First-principles data

Calculations on an O atom (neighbours Ga at 1.96 Å (which has 5 O), Ga at 1.96 Å (5 O), In at 2.22 Å (5 O)) in amorphous InGaZnO_x (In/Ga/Zn molar ratio 1/4/1) (defect-free, quenched sample 1, 1 eV broadening, energy scale calibrated to ZnO's measured peak) with r²SCAN with a full core hole (remark: such values missed their lab check; a learned potential made the glass) yield an onset of the O K-edge absorption (where the cross-section reaches 0.25 Mb) of 531.62 eV, a centroid of the O K-edge absorption (over 528 to 548 eV) of 538.40 eV, a peak energy of the O K-edge absorption (1st of 3 peaks) of 533.8 eV, a peak energy of the O K-edge absorption (2nd of 3 peaks) of 537.6 eV and a peak energy of the O K-edge absorption (3rd of 3 peaks) of 538.9 eV.

Calculations on an O atom (neighbours In at 2.17 Å (which has 5 O), In at 2.18 Å (4 O), In at 2.26 Å (6 O), In at 2.30 Å (6 O); 3.77 Å from the defect) at an O vacancy (charge 0; the missing O was bonded to 2 In and 1 Zn; nearest metals In at 1.5 Å, In at 1.9 Å, Zn at 2.1 Å, Zn at 3.6 Å and In at 3.6 Å) in non-crystalline In-Zn oxide of metal composition In:Zn = 2:1 (1 eV broadening, energy scale calibrated to ZnO's measured peak) with r²SCAN with a full core hole (remark: such values missed their lab check; a learned potential made the glass; includes a lasting rearrangement of the glass) yield an onset of the O K-edge absorption (where the cross-section reaches 0.25 Mb) of 531.47 eV, a centroid of the O K-edge absorption (over 528 to 548 eV) of 537.93 eV, a peak energy of the O K-edge absorption (1st of 2 peaks) of 533.3 eV and a peak energy of the O K-edge absorption (2nd of 2 peaks) of 538.8 eV.

With r²SCAN with a full core hole, we obtain for an O atom (neighbours Ga at 1.81 Å (which has 4 O), In at 2.11 Å (5 O), In at 2.13 Å (5 O)) in amorphous InGaZnO_x (In/Ga/Zn molar ratio 2/1/1) (defect-free, quenched sample 5, 1 eV broadening, energy scale calibrated to ZnO's measured peak) (remark: such values missed their lab check; a learned potential made the glass) an onset of the O K-edge absorption (where the cross-section reaches 0.25 Mb) of 531.80 eV, a centroid of the O K-edge absorption (over 528 to 548 eV) of 538.72 eV, a peak energy of the O K-edge absorption (1st of 4 peaks) of 533.1 eV, a peak energy of the O K-edge absorption (2nd of 4 peaks) of 538.0 eV, a peak energy of the O K-edge absorption (3rd of 4 peaks) of 539.4 eV and a peak energy of the O K-edge absorption (4th of 4 peaks) of 543.5 eV.

With r²SCAN with half a core hole, we obtain for an O atom (neighbours In at 2.16 Å (which has 5 O), In at 2.21 Å (6 O), In at 2.27 Å (6 O), In at 2.29 Å (6 O)) in amorphous In-Zn oxide (In:Zn = 5:1) (defect-free, quenched sample 4, 1 eV broadening, energy scale calibrated to ZnO's measured peak) (remark: such values missed their lab check; a learned potential made the glass) an onset of the O K-edge absorption (where the cross-section reaches 0.25 Mb) of 531.33 eV, a centroid of the O K-edge absorption (over 528 to 548 eV) of 538.04 eV, a peak energy of the O K-edge absorption (1st of 2 peaks) of 533.8 eV and a peak energy of the O K-edge absorption (2nd of 2 peaks) of 537.9 eV.

Calculations on the O atom (of those within 4 Å) whose 1s level changes most at an O vacancy (charge +2) in low-density a-InGaZnO$_{4}$ model with ρ = 4.75 g·cm⁻³ with r²SCAN with half a core hole (remark: such values missed their lab check; a learned potential made the glass; some sites aren't minima in HSE06; some sites include a lasting rearrangement of the glass) yield an onset of the O K-edge absorption (where the cross-section reaches 0.25 Mb, with 1 eV broadening, calibrated to ZnO's measured peak, mean over 36 sites) of 531.67 eV, an onset of the O K-edge absorption (where the cross-section reaches 0.25 Mb, with 1 eV broadening, calibrated to ZnO's measured peak, lowest of 36 sites) of 529.96 eV, an onset of the O K-edge absorption (where the cross-section reaches 0.25 Mb, with 1 eV broadening, calibrated to ZnO's measured peak, highest of 36 sites) of 532.50 eV, a scatter (1σ) of the onset of the O K-edge absorption (over 36 sites) of 0.62 eV, an onset of the O K-edge absorption (where the cross-section reaches 0.25 Mb, with 1 eV broadening, calibrated to ZnO's measured peak, mean over the 3 sites where it's bonded to 2 Ga and 1 Zn) of 532.20 eV and an onset of the O K-edge absorption (where the cross-section reaches 0.25 Mb, with 1 eV broadening, calibrated to ZnO's measured peak, mean over the 5 sites where it's bonded to 2 In and 1 Ga) of 531.21 eV.

With LAK with a full core hole on r²SCAN geometries, we obtain for an O atom (neighbours Zn at 1.88 Å (which has 4 O), Zn at 1.95 Å (4 O), Zn at 1.97 Å (4 O), Zn at 2.34 Å (5 O)) in amorphous Ga-Zn oxide (Ga:Zn = 1:5) (defect-free, quenched sample 2, 1 eV broadening, energy scale calibrated to ZnO's measured peak) (remark: such values missed their lab check; a learned potential made the glass) an onset of the O K-edge absorption (where the cross-section reaches 0.25 Mb) of 531.81 eV, a centroid of the O K-edge absorption (over 528 to 548 eV) of 538.35 eV, a peak energy of the O K-edge absorption (1st of 2 peaks) of 534.5 eV and a peak energy of the O K-edge absorption (2nd of 2 peaks) of 544.5 eV.

With LAK with a full core hole on r²SCAN geometries, we obtain for an O atom (neighbours Ga at 1.84 Å (which has 4 O), Ga at 1.87 Å (5 O), Zn at 2.08 Å (4 O), Zn at 2.17 Å (5 O); 2.47 Å from the defect) at an O vacancy (charge +2; the missing O was bonded to 3 Ga; nearest metals Ga at 2.4 Å, Ga at 2.5 Å, Ga at 2.6 Å, Ga at 2.8 Å and Zn at 3.0 Å) in non-crystalline Ga-Zn oxide of metal composition Ga:Zn = 2:1 (1 eV broadening, energy scale calibrated to ZnO's measured peak) (remark: such values missed their lab check; a learned potential made the glass; includes a lasting rearrangement of the glass) an onset of the O K-edge absorption (where the cross-section reaches 0.25 Mb) of 532.97 eV, a centroid of the O K-edge absorption (over 528 to 548 eV) of 538.87 eV, a peak energy of the O K-edge absorption (1st of 2 peaks) of 535.1 eV and a peak energy of the O K-edge absorption (2nd of 2 peaks) of 537.2 eV.

Calculations on an O atom (of a hydroxyl; neighbours Zn at 2.10 Å (which has 4 O), In at 2.18 Å (6 O), In at 2.35 Å (5 O); H at 0.996 Å; 1.0 Å from the defect) at interstitial H (charge +1; as a hydroxyl; nearest metals Zn at 2.2 Å, Zn at 2.5 Å, In at 2.6 Å, In at 2.8 Å and In at 2.8 Å) in amorphous InGaZnO_x (In/Ga/Zn molar ratio 1/1/2) (1 eV broadening, energy scale calibrated to ZnO's measured peak) with r²SCAN with a full core hole (remark: such values missed their lab check; a learned potential made the glass) yield an onset of the O K-edge absorption (where the cross-section reaches 0.25 Mb) of 533.34 eV, a centroid of the O K-edge absorption (over 528 to 548 eV) of 539.10 eV, a peak energy of the O K-edge absorption (1st of 3 peaks) of 536.7 eV, a peak energy of the O K-edge absorption (2nd of 3 peaks) of 538.4 eV and a peak energy of the O K-edge absorption (3rd of 3 peaks) of 546.1 eV.

With r²SCAN with half a core hole, we obtain for an O atom (neighbours Zn at 1.88 Å (which has 3 O), In at 2.18 Å (5 O), In at 2.29 Å (6 O), In at 2.36 Å (6 O); 2.85 Å from the defect) at an O vacancy (charge +2; the missing O was bonded to 2 In and 1 Zn; nearest metals In at 2.4 Å, Zn at 2.5 Å, In at 2.6 Å, In at 3.3 Å and In at 3.6 Å) in amorphous InGaZnO_x (In/Ga/Zn molar ratio 10/1/1) (1 eV broadening, energy scale calibrated to ZnO's measured peak) (remark: such values missed their lab check; a learned potential made the glass; the structure isn't a minimum in HSE06; includes a lasting rearrangement of the glass) an onset of the O K-edge absorption (where the cross-section reaches 0.25 Mb) of 530.74 eV, a centroid of the O K-edge absorption (over 528 to 548 eV) of 538.31 eV, a peak energy of the O K-edge absorption (1st of 2 peaks) of 533.8 eV and a peak energy of the O K-edge absorption (2nd of 2 peaks) of 537.9 eV.

With r²SCAN with a full core hole, we obtain for an O atom (neighbours Ga at 1.88 Å (which has 5 O), In at 2.11 Å (6 O), In at 2.14 Å (6 O), In at 2.43 Å (6 O)) in amorphous In-Ga oxide (In:Ga = 1:2) (defect-free, quenched sample 4, 1 eV broadening, energy scale calibrated to ZnO's measured peak) (remark: such values missed their lab check; a learned potential made the glass) an onset of the O K-edge absorption (where the cross-section reaches 0.25 Mb) of 532.58 eV, a centroid of the O K-edge absorption (over 528 to 548 eV) of 538.50 eV, a peak energy of the O K-edge absorption (1st of 4 peaks) of 534.4 eV, a peak energy of the O K-edge absorption (2nd of 4 peaks) of 537.4 eV, a peak energy of the O K-edge absorption (3rd of 4 peaks) of 540.1 eV and a peak energy of the O K-edge absorption (4th of 4 peaks) of 542.4 eV.

With r²SCAN with half a core hole, we obtain for an O atom (neighbours Zn at 1.93 Å (which has 4 O), Zn at 1.94 Å (4 O), Zn at 2.01 Å (5 O), Zn at 2.46 Å (4 O)) in non-crystalline In-Zn oxide of metal composition In:Zn = 1:2 (defect-free, quenched sample 7, rearranged to a lower form, 1 eV broadening, energy scale calibrated to ZnO's measured peak) (remark: such values missed their lab check; a learned potential made the glass) an onset of the O K-edge absorption (where the cross-section reaches 0.25 Mb) of 531.49 eV, a centroid of the O K-edge absorption (over 528 to 548 eV) of 538.73 eV, a peak energy of the O K-edge absorption (1st of 3 peaks) of 533.5 eV, a peak energy of the O K-edge absorption (2nd of 3 peaks) of 536.1 eV and a peak energy of the O K-edge absorption (3rd of 3 peaks) of 544.1 eV.

With r²SCAN with a full core hole, we obtain for an O atom (neighbours Zn at 1.96 Å (which has 4 O), Zn at 1.98 Å (4 O), Zn at 2.03 Å (4 O), In at 2.20 Å (5 O); 2.44 Å from the defect) at an O vacancy (charge 0; the missing O was bonded to 2 In and 2 Zn; nearest metals In at 1.6 Å, In at 1.9 Å, Zn at 2.3 Å, Zn at 2.7 Å and Zn at 2.9 Å) in amorphous InGaZnO_x (In/Ga/Zn molar ratio 5/1/6) (1 eV broadening, energy scale calibrated to ZnO's measured peak) (remark: such values missed their lab check; a learned potential made the glass) an onset of the O K-edge absorption (where the cross-section reaches 0.25 Mb) of 532.12 eV, a centroid of the O K-edge absorption (over 528 to 548 eV) of 538.30 eV and a peak energy of the O K-edge absorption (the only peak) of 534.5 eV.

Calculations on an O atom (neighbours Ga at 1.83 Å (which has 4 O), Ga at 1.92 Å (5 O), Ga at 2.05 Å (5 O)) in amorphous In-Ga oxide (In:Ga = 1:5) (defect-free, quenched sample 1, 1 eV broadening, energy scale calibrated to ZnO's measured peak) with r²SCAN with a full core hole (remark: such values missed their lab check; a learned potential made the glass) yield an onset of the O K-edge absorption (where the cross-section reaches 0.25 Mb) of 532.23 eV, a centroid of the O K-edge absorption (over 528 to 548 eV) of 538.78 eV, a peak energy of the O K-edge absorption (1st of 2 peaks) of 534.4 eV and a peak energy of the O K-edge absorption (2nd of 2 peaks) of 540.7 eV.

With LAK with a full core hole on r²SCAN geometries, we obtain for the mean spectrum of 56 random O atoms in amorphous In-Zn oxide (In:Zn = 1:1) (defect-free, 1 eV broadening, energy scale calibrated to ZnO's measured peak) (remark: such values missed their lab check; a learned potential made the glass) an onset of the O K-edge absorption (where the cross-section reaches 0.25 Mb) of 531.51 eV, a centroid of the O K-edge absorption (over 528 to 548 eV) of 538.28 eV, a peak energy of the O K-edge absorption (1st of 2 peaks) of 533.7 eV and a peak energy of the O K-edge absorption (2nd of 2 peaks) of 537.4 eV.

With LAK with a full core hole on r²SCAN geometries, we obtain for a hydroxyl's O at interstitial H (charge +1) in a-Ga$_{2}$O$_{3}$ (remark: such values missed their lab check; a learned potential made the glass; some sites include a lasting rearrangement of the glass) an onset of the O K-edge absorption (where the cross-section reaches 0.25 Mb, with 1 eV broadening, calibrated to ZnO's measured peak, mean over 31 sites) of 534.14 eV, an onset of the O K-edge absorption (where the cross-section reaches 0.25 Mb, with 1 eV broadening, calibrated to ZnO's measured peak, lowest of 31 sites) of 533.02 eV, an onset of the O K-edge absorption (where the cross-section reaches 0.25 Mb, with 1 eV broadening, calibrated to ZnO's measured peak, highest of 31 sites) of 534.60 eV, a scatter (1σ) of the onset of the O K-edge absorption (over 31 sites) of 0.34 eV, an onset of the O K-edge absorption (where the cross-section reaches 0.25 Mb, with 1 eV broadening, calibrated to ZnO's measured peak, mean over the 26 sites where it's bonded to 2 Ga) of 534.09 eV and an onset of the O K-edge absorption (where the cross-section reaches 0.25 Mb, with 1 eV broadening, calibrated to ZnO's measured peak, mean over the 5 sites where it's bonded to 3 Ga) of 534.36 eV.

With LAK with a full core hole on r²SCAN geometries, we obtain for an O atom (of a hydroxyl; neighbours Ga at 2.04 Å (which has 5 O), Zn at 2.17 Å (6 O), In at 2.36 Å (5 O); H at 0.972 Å; 0.97 Å from the defect) at interstitial H (charge +1; as a hydroxyl; nearest metals Ga at 2.5 Å, In at 2.5 Å, Ga at 2.8 Å, Zn at 2.9 Å and In at 2.9 Å) in amorphous InGaZnO_x (In/Ga/Zn molar ratio 2/1/3) (1 eV broadening, energy scale calibrated to ZnO's measured peak) (remark: such values missed their lab check; a learned potential made the glass) an onset of the O K-edge absorption (where the cross-section reaches 0.25 Mb) of 533.42 eV, a centroid of the O K-edge absorption (over 528 to 548 eV) of 539.22 eV, a peak energy of the O K-edge absorption (1st of 3 peaks) of 534.9 eV, a peak energy of the O K-edge absorption (2nd of 3 peaks) of 537.1 eV and a peak energy of the O K-edge absorption (3rd of 3 peaks) of 540.6 eV.

Calculations on an O atom (neighbours Ga at 1.86 Å (which has 4 O), In at 2.24 Å (5 O), In at 2.26 Å (7 O), In at 2.32 Å (5 O)) in amorphous InGaZnO_x (In/Ga/Zn molar ratio 3/2/1) (defect-free, quenched sample 6, 1 eV broadening, energy scale calibrated to ZnO's measured peak) with r²SCAN with half a core hole (remark: such values missed their lab check; a learned potential made the glass) yield an onset of the O K-edge absorption (where the cross-section reaches 0.25 Mb) of 531.59 eV, a centroid of the O K-edge absorption (over 528 to 548 eV) of 538.78 eV, a peak energy of the O K-edge absorption (1st of 3 peaks) of 533.8 eV, a peak energy of the O K-edge absorption (2nd of 3 peaks) of 537.1 eV and a peak energy of the O K-edge absorption (3rd of 3 peaks) of 539.8 eV.

With LAK with a full core hole on r²SCAN geometries, we obtain for an O atom (neighbours Ga at 1.79 Å (which has 4 O), Zn at 1.94 Å (5 O), Ga at 1.97 Å (6 O)) in amorphous Ga-Zn oxide (Ga:Zn = 5:1) (defect-free, quenched sample 3, 1 eV broadening, energy scale calibrated to ZnO's measured peak) (remark: such values missed their lab check; a learned potential made the glass) an onset of the O K-edge absorption (where the cross-section reaches 0.25 Mb) of 531.87 eV, a centroid of the O K-edge absorption (over 528 to 548 eV) of 538.87 eV, a peak energy of the O K-edge absorption (1st of 5 peaks) of 535.2 eV, a peak energy of the O K-edge absorption (2nd of 5 peaks) of 537.5 eV, a peak energy of the O K-edge absorption (3rd of 5 peaks) of 540.1 eV and a peak energy of the O K-edge absorption (4th of 5 peaks) of 542.1 eV.

With r²SCAN with a full core hole, we obtain for an O atom (of a hydroxyl; neighbours Ga at 1.87 Å (which has 4 O), Ga at 2.26 Å (5 O), In at 2.32 Å (6 O); H at 0.993 Å; 0.99 Å from the defect) at interstitial H (charge +1; as a hydroxyl; nearest metals Zn at 2.3 Å, Zn at 2.4 Å, Ga at 2.4 Å, Ga at 2.5 Å and In at 3.0 Å) in amorphous In-Ga-Zn oxide (In:Ga:Zn = 2:3:1) (1 eV broadening, energy scale calibrated to ZnO's measured peak) (remark: such values missed their lab check; a learned potential made the glass) an onset of the O K-edge absorption (where the cross-section reaches 0.25 Mb) of 533.81 eV, a centroid of the O K-edge absorption (over 528 to 548 eV) of 539.82 eV, a peak energy of the O K-edge absorption (1st of 2 peaks) of 536.5 eV and a peak energy of the O K-edge absorption (2nd of 2 peaks) of 539.3 eV.

With r²SCAN with a full core hole, we obtain for an O atom (neighbours Ga at 1.84 Å (which has 4 O), Zn at 2.03 Å (5 O), Zn at 2.04 Å (5 O), Zn at 2.04 Å (4 O)) in non-crystalline Ga-Zn oxide of metal composition Ga:Zn = 1:2 (defect-free, quenched sample 1, 1 eV broadening, energy scale calibrated to ZnO's measured peak) (remark: such values missed their lab check; a learned potential made the glass) an onset of the O K-edge absorption (where the cross-section reaches 0.25 Mb) of 532.47 eV, a centroid of the O K-edge absorption (over 528 to 548 eV) of 538.71 eV, a peak energy of the O K-edge absorption (1st of 2 peaks) of 536.9 eV and a peak energy of the O K-edge absorption (2nd of 2 peaks) of 541.5 eV.

Calculations on an O atom (neighbours Zn at 1.98 Å (which has 4 O), Zn at 2.02 Å (4 O), In at 2.17 Å (5 O), In at 2.37 Å (6 O)) in non-crystalline In-Zn oxide of metal composition In:Zn = 1:3 (defect-free, quenched sample 6, 1 eV broadening, energy scale calibrated to ZnO's measured peak) with r²SCAN with half a core hole (remark: such values missed their lab check; a learned potential made the glass) yield an onset of the O K-edge absorption (where the cross-section reaches 0.25 Mb) of 531.28 eV, a centroid of the O K-edge absorption (over 528 to 548 eV) of 538.19 eV, a peak energy of the O K-edge absorption (1st of 2 peaks) of 536.9 eV and a peak energy of the O K-edge absorption (2nd of 2 peaks) of 541.1 eV.

Calculations on an O atom (neighbours In at 2.12 Å (which has 6 O), In at 2.14 Å (5 O), In at 2.17 Å (6 O), In at 2.29 Å (6 O)) in amorphous InGaZnO_x (In/Ga/Zn molar ratio 4/1/1) (defect-free, quenched sample 5, 1 eV broadening, energy scale calibrated to ZnO's measured peak) with r²SCAN with a full core hole (remark: such values missed their lab check; a learned potential made the glass) yield an onset of the O K-edge absorption (where the cross-section reaches 0.25 Mb) of 531.79 eV, a centroid of the O K-edge absorption (over 528 to 548 eV) of 538.24 eV, a peak energy of the O K-edge absorption (1st of 3 peaks) of 533.7 eV, a peak energy of the O K-edge absorption (2nd of 3 peaks) of 536.4 eV and a peak energy of the O K-edge absorption (3rd of 3 peaks) of 538.8 eV.

With r²SCAN with half a core hole, we obtain for an O atom (neighbours In at 2.12 Å (which has 5 O), In at 2.20 Å (6 O), In at 2.31 Å (6 O), In at 2.33 Å (5 O)) in non-crystalline In-Ga oxide of metal composition In:Ga = 2:1 (defect-free, quenched sample 1, 1 eV broadening, energy scale calibrated to ZnO's measured peak) (remark: such values missed their lab check; a learned potential made the glass) an onset of the O K-edge absorption (where the cross-section reaches 0.25 Mb) of 531.41 eV, a centroid of the O K-edge absorption (over 528 to 548 eV) of 538.26 eV, a peak energy of the O K-edge absorption (1st of 4 peaks) of 533.0 eV, a peak energy of the O K-edge absorption (2nd of 4 peaks) of 537.0 eV, a peak energy of the O K-edge absorption (3rd of 4 peaks) of 539.6 eV and a peak energy of the O K-edge absorption (4th of 4 peaks) of 545.2 eV.

With LAK with a full core hole on r²SCAN geometries, we obtain for an O atom (neighbours Ga at 1.90 Å (which has 4 O), Ga at 1.97 Å (5 O), Zn at 2.01 Å (4 O), Zn at 2.12 Å (5 O)) in non-crystalline Ga-Zn oxide of metal composition Ga:Zn = 1:1 (defect-free, quenched sample 2, rearranged to a lower form, 1 eV broadening, energy scale calibrated to ZnO's measured peak) (remark: such values missed their lab check; a learned potential made the glass) an onset of the O K-edge absorption (where the cross-section reaches 0.25 Mb) of 532.78 eV, a centroid of the O K-edge absorption (over 528 to 548 eV) of 538.61 eV, a peak energy of the O K-edge absorption (1st of 3 peaks) of 535.0 eV, a peak energy of the O K-edge absorption (2nd of 3 peaks) of 537.6 eV and a peak energy of the O K-edge absorption (3rd of 3 peaks) of 544.6 eV.

Calculations on an O atom (neighbours Ga at 1.80 Å (which has 4 O), Zn at 1.90 Å (4 O), Zn at 1.93 Å (4 O)) in amorphous InGaZnO_x (In/Ga/Zn molar ratio 1/2/1) (defect-free, quenched sample 6, 1 eV broadening, energy scale calibrated to ZnO's measured peak) with r²SCAN with half a core hole (remark: such values missed their lab check; a learned potential made the glass) yield an onset of the O K-edge absorption (where the cross-section reaches 0.25 Mb) of 532.67 eV, a centroid of the O K-edge absorption (over 528 to 548 eV) of 538.95 eV, a peak energy of the O K-edge absorption (1st of 2 peaks) of 535.1 eV and a peak energy of the O K-edge absorption (2nd of 2 peaks) of 538.3 eV.

With r²SCAN with half a core hole, we obtain for an O atom (neighbours Ga at 1.86 Å (which has 4 O), In at 2.09 Å (5 O), In at 2.12 Å (6 O)) in non-crystalline In-Ga oxide of metal composition In:Ga = 1:1 (defect-free, quenched sample 8, 1 eV broadening, energy scale calibrated to ZnO's measured peak) (remark: such values missed their lab check; a learned potential made the glass) an onset of the O K-edge absorption (where the cross-section reaches 0.25 Mb) of 531.98 eV, a centroid of the O K-edge absorption (over 528 to 548 eV) of 538.89 eV, a peak energy of the O K-edge absorption (1st of 4 peaks) of 534.0 eV, a peak energy of the O K-edge absorption (2nd of 4 peaks) of 538.1 eV, a peak energy of the O K-edge absorption (3rd of 4 peaks) of 543.0 eV and a peak energy of the O K-edge absorption (4th of 4 peaks) of 546.9 eV.

With r²SCAN with a full core hole, we obtain for an O atom (neighbours In at 2.06 Å (which has 5 O), In at 2.12 Å (6 O), In at 2.15 Å (6 O); 3.86 Å from the defect) at an O vacancy (charge +2; the missing O was bonded to 4 In; nearest metals In at 2.1 Å, In at 2.1 Å, In at 2.6 Å, In at 3.0 Å and In at 3.5 Å) in a-In$_{2}$O$_{3}$ (1 eV broadening, energy scale calibrated to ZnO's measured peak) (remark: such values missed their lab check; a learned potential made the glass) an onset of the O K-edge absorption (where the cross-section reaches 0.25 Mb) of 531.15 eV, a centroid of the O K-edge absorption (over 528 to 548 eV) of 538.34 eV, a peak energy of the O K-edge absorption (1st of 3 peaks) of 533.1 eV, a peak energy of the O K-edge absorption (2nd of 3 peaks) of 535.5 eV and a peak energy of the O K-edge absorption (3rd of 3 peaks) of 538.4 eV.

Calculations on an O atom (of a hydroxyl; neighbours Zn at 1.99 Å (which has 4 O), In at 2.12 Å (6 O), In at 2.55 Å (6 O); H at 0.985 Å; 0.98 Å from the defect) at interstitial H (charge +1; as a hydroxyl; nearest metals Zn at 2.5 Å, Zn at 2.7 Å, Ga at 2.8 Å, In at 2.8 Å and In at 2.9 Å) in amorphous InGaZnO_x (In/Ga/Zn molar ratio 2/2/1) (1 eV broadening, energy scale calibrated to ZnO's measured peak) with r²SCAN with half a core hole (remark: such values missed their lab check; a learned potential made the glass) yield an onset of the O K-edge absorption (where the cross-section reaches 0.25 Mb) of 533.34 eV, a centroid of the O K-edge absorption (over 528 to 548 eV) of 540.02 eV, a peak energy of the O K-edge absorption (1st of 3 peaks) of 535.3 eV, a peak energy of the O K-edge absorption (2nd of 3 peaks) of 538.6 eV and a peak energy of the O K-edge absorption (3rd of 3 peaks) of 540.6 eV.

Calculations on an O atom (neighbours Zn at 1.91 Å (which has 4 O), Zn at 1.96 Å (3 O), Zn at 2.03 Å (4 O), In at 2.16 Å (5 O); 2.51 Å from the defect) at an O vacancy (charge 0; the missing O was bonded to 1 In and 3 Zn; nearest metals Zn at 1.7 Å, Zn at 1.7 Å, Zn at 1.7 Å, In at 2.5 Å and In at 3.4 Å) in non-crystalline In-Zn oxide of metal composition In:Zn = 1:5 (1 eV broadening, energy scale calibrated to ZnO's measured peak) with r²SCAN with a full core hole (remark: such values missed their lab check; a learned potential made the glass) yield an onset of the O K-edge absorption (where the cross-section reaches 0.25 Mb) of 531.88 eV, a centroid of the O K-edge absorption (over 528 to 548 eV) of 538.57 eV, a peak energy of the O K-edge absorption (1st of 2 peaks) of 535.4 eV and a peak energy of the O K-edge absorption (2nd of 2 peaks) of 537.8 eV.